Calculated properties

crystal  space group  case  method  result
LiBS2  I-42d  -  HSE06 with spin-orbit coupling where it matters, at 300 K  HSE06 hole DOS mass 0.51 m₀
Cd2OS  I-42d, no. 122  -  HSE06 with spin-orbit coupling where it matters, at 300 K  HSE06 hole DOS mass 1.26 m₀
ZrSe3  P21/m  -  HSE06  HSE06 hole DOS mass 0.90 m₀; valence band complexity factor N_v*K* from HSE06 2.2; hole mass m_h along the lowest-mass direction with the HSE06 hybrid functional 0.21 m₀; largest eigenvalue of the HSE06 hole effective mass tensor 2.48 m₀; minimum same-k energy spacing between the topmost valence band and the next near the valence band maximum in HSE06 0.23 eV; assured N_v*K* for holes (HSE06) 2.2
Al5As3Se3  Pmm2, no. 25  carriers: holes  HSE06 with spin-orbit coupling where it matters, at 300 K  HSE06 hole DOS mass 2.32 m₀
Ga2Se5  C2/m, no. 12  -  HSE06  HSE06 hole DOS mass 1.41 m₀; valence band complexity factor N_v*K* from HSE06 5.2; hole mass m_h along the lowest-mass direction with the HSE06 hybrid functional 0.22 m₀; largest eigenvalue of the HSE06 hole effective mass tensor 3.93 m₀; minimum same-k energy spacing between the topmost valence band and the next near the valence band maximum in HSE06 0.37 eV; assured N_v*K* for holes (HSE06) 5.1
Zn2Sr2As3  C2/m, no. 12  -  HSE06 with spin-orbit coupling where it matters, at 300 K  HSE06 hole DOS mass 1.16 m₀
cubic HfPbO3  -  carriers: holes  HSE06 with spin-orbit coupling where it matters, at 300 K  HSE06 hole DOS mass 1.14 m₀
RuSeS  P213  -  HSE06 with spin-orbit coupling where it matters, at 300 K  HSE06 hole DOS mass 5.32 m₀
TeSe4  Cc, no. 9  -  HSE06  HSE06 hole DOS mass 2.45 m₀; valence band complexity factor N_v*K* from HSE06 4.8; hole mass m_h along the lowest-mass direction with the HSE06 hybrid functional 0.36 m₀; largest eigenvalue of the HSE06 hole effective mass tensor 19.9 m₀; minimum same-k energy spacing between the topmost valence band and the next near the valence band maximum in HSE06 0.27 eV; assured N_v*K* for holes (HSE06) 4.8
TaAgSr2O6  P2_1/m, no. 11  -  HSE06 with spin-orbit coupling where it matters, at 300 K  HSE06 hole DOS mass 4.11 m₀
chalcopyrite AlCuTe2  -  -  HSE06 with spin-orbit coupling where it matters, at 300 K  HSE06 hole DOS mass 0.54 m₀
Zn3MgO4  Cm, no. 8  -  HSE06 with spin-orbit coupling where it matters, at 300 K  HSE06 hole DOS mass 2.72 m₀; m*_DOS,e (HSE06) 0.28 m₀
β-B2O3  -  -  HSE06 with spin-orbit coupling where it matters, at 300 K  HSE06 hole DOS mass 6.45 m₀